First-principles data

Crystal	Case	Method	Remark	Upper-bound log10 k(p→∞) at 200 °C, with k in s⁻¹	Upper-bound log10 k(p→∞) at 300 °C, with k in s⁻¹	Upper-bound log10 k(p→∞) at 400 °C, with k in s⁻¹
gas-phase reaction Bi(OH)2 → Bi(OH) + OH	-	a collision-limit estimate on PBE0-D3(BJ)	not checked against measurements	-11.2	-6.4	-3.0
gas-phase reaction GeH3F → GeH3 + F	-	a collision-limit estimate on ωB97M-V//PBE0-D3(BJ)	not checked against measurements	-40.1	-30.1	-23.1
gas-phase reaction IrCp(C4H6) → IrCp + butadiene	C4H6: butadiene	a collision-limit estimate on r2SCAN-D4//PBE0-D3(BJ)	not checked against measurements	-28.9	-20.2	-14.1
gas-phase reaction InCl3(thf) → InCl3 + THF	thf: tetrahydrofuran	a collision-limit estimate on CCSD(T)//PBE0-D3(BJ)	not checked against measurements	5.3	7.5	9.1
gas-phase reaction InCl2 → InCl + Cl	-	a collision-limit estimate on ωB97M-V//PBE0-D3(BJ)	not checked against measurements	-5.3	-1.7	0.8
gas-phase reaction Si(NH2)(NMe2)3 → Si(NMe2)3 + NH2	-	a collision-limit estimate on ωB97M-V//PBE0-D3(BJ)	not checked against measurements	-33.1	-24.0	-17.7
gas-phase reaction Se(tBu)2 → Se(tBu) + tBu	-	a collision-limit estimate on CCSD(T)//PBE0-D3(BJ)	not checked against measurements	-6.3	-1.6	1.6
gas-phase reaction Fe(C6H6)(C4H6) → Fe(C4H6) + C6H6	C4H6: butadiene	a collision-limit estimate on ωB97M(2)//PBE0-D3(BJ)	not checked against measurements; far from the other functionals	-30.6	-21.7	-15.5
gas-phase reaction AlH2I → AlH2 + I	-	a collision-limit estimate on PBE0-D3(BJ)	not checked against measurements	-21.7	-15.1	-10.5
gas-phase reaction MgCp(NH2) → MgCp + NH2	-	a collision-limit estimate on CCSD(T)//PBE0-D3(BJ)	not checked against measurements	-22.2	-15.5	-10.8
gas-phase reaction Ge(allyl)Me3 → GeMe3 + allyl	-	a collision-limit estimate on PBE0-D3(BJ)	not checked against measurements	-10.0	-5.0	-1.5
gas-phase reaction GaH2(NHMe) → GaH2 + NHMe	-	a collision-limit estimate on CCSD(T)//PBE0-D3(BJ)	not checked against measurements	-22.3	-15.2	-10.3